At the rev-vdW-DF2 level, CH3O adsorbed on Mo(321) precovered with 1.2 PhEt per nm² (1.67 nm² cell, PhEt: ethylbenzene) shows a net QTAIM charge on the adsorbate of -0.62 e, an adsorbate-induced work function change of -0.11 eV and a harmonic ν_max of the adsorbate of 2976 1/cm.
According to r²SCAN+rVV10, atomic N adsorbed on GaN(10-10), with one F on each top Ga and one H on each top N (coverage 1.01 per nm²) (remark: at best metastable, as a reacted form is lower in r2SCAN+rVV10; a bond of the surface opens) has a net atoms-in-molecules (Bader) charge on the adsorbate of -0.54 e, a change in vacuum level on adsorption of 0.41 eV and a modulus of the adsorbate's Hirshfeld-projected spin magnetic moment of 0.70 μ_B.
According to r²SCAN+rVV10, CHF3 adsorption on clean P6_3mc ZnO(10-10) (coverage 0.75 per nm², intact) has a net atoms-in-molecules (Bader) charge on the adsorbate of -0.02 e and a change in vacuum level on adsorption of -0.04 eV.
According to r²SCAN+rVV10, SiMe3(NMe2) adsorbed on hydroxylated monoclinic ZrO2(001), with 7.5 bridging OH per nm² (coverage 0.93 per nm², intact) has a net atoms-in-molecules (Bader) charge on the adsorbate of 0.08 e and a change in vacuum level on adsorption of -0.70 eV.